Simulation summary

W_Hf near the interface of monolayer WSe2 capped with amorphous HfO2, distance to interface 1 = 5.9 Å, in a-HfO2, O coordination number 7 by r2SCAN+rVV10 (remark: one site in one model; the same calculation in HSE06 missed its lab check) => transition level above valence band of monolayer WSe2 (+2/+1) 0.16 eV, transition level above valence band of monolayer WSe2 (+1/0) 0.41 eV
Se vacancy with added 2 F near the interface of amorphous Al2O3 on monolayer WSe2, 1.6 Å from interface 1, on the WSe2 monolayer side by TASK (remark: one site in one model; one charge is only metastable; the passivant doesn't stay bonded at the defect; the same calculation in HSE06 missed its lab check) => transition level above valence band of monolayer WSe2 (-2/-3) 1.51 eV